Calculated properties

MgFeF6 [P4_2nm, no. 102], element: Li by r2SCAN+U => computed Eg after Li filling 4.08 eV
Ca2FeNbO6 [R3, no. 146], element: Li by r2SCAN+U => computed Eg after Li filling 2.11 eV
GdCu6O8Cl [Fm-3m, no. 225] by DFT (r2SCAN) => computed Eg after Li filling 0.00 eV
Cu2TcO4Cl3 [P2_1, no. 4], element: Li by DFT (r2SCAN) => computed Eg after Li filling 0.32 eV